Computed values

Formula	Space group	System	Functional	Remark	Result
Zn2STe	R3m	-	PET-OMat-S (machine-learned potential)	-	c44 18.68 GPa; polycrystalline Poisson's ratio ν (Hill average) 0.304; longitudinal sound velocity vl (polycrystalline) 4.089 km s⁻¹; transverse sound velocity vt of the polycrystalline aggregate 2.169 km s⁻¹; θD from the mean sound velocity 247.5 K
CdSnSe2	-	2D slab	WC	-	computed min. direct gap 1.710 eV
CoNaAsO4	#148	-	r2SCAN meta-GGA	-	magnetization M 0.4 Bohr magnetons per atom
rocksalt niobium monocarbide	-	in the unit cell of NbN	GGA-PBEsol	-	density of states N(E) averaged over approximately EF ± 0.2 eV 0.341 states/eV per atom; average band velocity magnitude at EF 8.525 10⁵ m/s
Pb4IBr7	#8	-	r2SCAN meta-GGA	-	formation energy per atom -1.1 eV atom⁻¹
TiO2 (titanium dioxide)	-	2D slab	GGA-PBE	-	computed min. direct gap 2.887 eV
Cr3Li2TeO8	#166	(10-10) in-plane biaxial strain of +2.25%	PET-OMat-S (machine-learned potential)	-	volume 12 Å³ per atom
NiPdSi	#216	-	GGA-PBE	-	density of states N(E) averaged over approximately EF ± 0.2 eV 0.617 states/eV per atom; average band velocity magnitude at EF 6.586 10⁵ m/s
HfSn3O8	Pmmm	-	HSE06@PBE	-	computed band gap 3.0 eV
ScAlN2	R3m	-	GGA-PBE	-	c33 321.8 GPa; c44 33.97 GPa; polycrystalline Poisson's ratio ν (Hill average) 0.336; longitudinal sound velocity vl (polycrystalline) 8.460 km s⁻¹; transverse sound velocity vt of the polycrystalline aggregate 4.204 km s⁻¹; θD from the mean sound velocity 602.9 K
W4SeS7	#160	(0001) in-plane biaxial strain of -1%	GLLB-SC	-	computed min. direct gap 1.960 eV
FeK2F5	#12	-	PBE+U	-	magnetization M 0.0 Bohr magnetons per atom
MnFeNi2P2	Pmn21	-1% biaxial strain in the (001) plane	GGA-PBEsol	-	volume 11 Å³ per atom
SnMo3S8	#44	+2.25% (010) biaxial strain, out-of-plane dimension fixed	PBE+D3(BJ)	-	average nearest-neighbor distance 2.440 Å; shortest S–neighbor distance in the first coordination shell 2.407 Å; d_max from S to its first coordination shell 2.614 Å
SrLi4Te2Br2	#123	-	GGA-PBE	without LO-TO splitting	highest Γ-point phonon frequency 419 cm⁻¹
Cu2YKO4	#38	-	SevenNet-0 (machine-learned potential)	without LO-TO splitting	highest Γ-point phonon frequency 621 cm⁻¹